Sn2ZnH6 [I4/mmm] by WC → density of states at the Fermi level 0.123 states/eV per atom